Computed values

At the r2SCAN on HSE06 geometries level, Mn on Zr's site in monoclinic ZrO2 (P21/c) (charge +2, spin 1/2, about C1 symmetry, nucleus: Mn with 6 O at 1.84 to 2.00 Å, part of the defect and with the most spin) (remark: transition-metal guests' couplings missed their lab check; the ground state is unsure; may be spin-contaminated; the orbital term is left out, and may be large) shows a ⁵⁵Mn isotropic hyperfine coupling constant of -288 MHz and a uniaxial hyperfine parameter b of manganese-55 (defined by A∥ = a + 2b) of 15.9 MHz.
At the PBEsol on HSE06 geometries level, Mn on Al's site in wurtzite AlN (P63mc) (charge -1, spin 5/2, about C3v symmetry, nucleus: Mn with 4 N at 2.06 to 2.08 Å, part of the defect and with the most spin) (remark: transition-metal guests' couplings missed their lab check; the orbital term is left out, and may be large) shows a ⁵⁵Mn isotropic hyperfine coupling constant of -87.3 MHz and a uniaxial hyperfine parameter b of manganese-55 (defined by A∥ = a + 2b) of 0.35 MHz.
According to PBEsol on HSE06 geometries, a Mn atom occupying a Hf lattice site (Mn_Hf) in ZrHfO4 (Pc, monoclinic) (polar orthorhombic phase, Hf and Zr in alternate (001) planes, charge 0, spin 3/2, about C1 symmetry, nucleus: Mn with 6 O at 1.85 to 2.06 Å, part of the defect and with the most spin) (remark: transition-metal guests' couplings missed their lab check; the orbital term is left out, and may be large) has a ⁵⁵Mn isotropic hyperfine coupling constant of -117 MHz and a uniaxial hyperfine parameter b of manganese-55 (defined by A∥ = a + 2b) of 6.64 MHz.
At the r2SCAN on HSE06 geometries level, Mn on Si's site in Si2N2O (Cmc21) (charge -1, spin 2, about C1 symmetry, nucleus: Mn with 1 O at 1.81 Å and 3 N at 1.87 to 1.96 Å, part of the defect and with the most spin) (remark: transition-metal guests' couplings missed their lab check; the orbital term is left out, and may be large) shows a ⁵⁵Mn isotropic hyperfine coupling constant of -84.8 MHz and a uniaxial hyperfine parameter b of manganese-55 (defined by A∥ = a + 2b) of -22.5 MHz.
According to HSE06, Al on Ga's site next to Mn on Ga's site in wurtzite GaN (P63mc) (charge 0, spin 2, about Cs symmetry, nucleus: Mn with 4 N at 1.95 to 2.02 Å, part of the defect and with the most spin) (remark: transition-metal guests' couplings missed their lab check; the orbital term is left out, and may be large) has a ⁵⁵Mn isotropic hyperfine coupling constant of -97.9 MHz and a uniaxial hyperfine parameter b of manganese-55 (defined by A∥ = a + 2b) of 20.2 MHz.
At the r2SCAN on HSE06 geometries level, a Mn atom occupying a Si lattice site (Mn_Si) in zinc-blende SiGe (an ordered alloy, charge 0, spin 3/2, about C3v symmetry, nucleus: Mn with 4 Ge at 2.45 to 2.51 Å, part of the defect and with the most spin) (remark: transition-metal guests' couplings missed their lab check; may be spin-contaminated; sensitive to the k-mesh; the orbital term is left out, and may be large) shows a ⁵⁵Mn isotropic hyperfine coupling constant of 22.9 MHz and a uniaxial hyperfine parameter b of manganese-55 (defined by A∥ = a + 2b) of 13.0 MHz.